Computed values

CaZnGa in P63/mmc / DFT (PBEsol) / bulk elastic modulus 51 GPa
Sn2Sb2Te5 in P-3m1 / rVV10 / G_VRH 22.97 GPa / Hill-averaged Young's modulus 57.10 GPa / single-crystal elastic constant C11 72.66 GPa / single-crystal elastic constant C12 18.48 GPa / single-crystal elastic constant C13 26.22 GPa